DFT results

Zn3PdAg in C2/c / rev-vdW-DF2 / D(E) averaged from about 0.2 eV below to about 0.2 eV above E_F 0.285 states/eV per atom
CdGePAs in #24 / PET-OMat-S+D3(BJ) (machine-learned potential) / lowest optical-branch frequency at the BZ center (negative for an imaginary mode) 44.68 cm⁻¹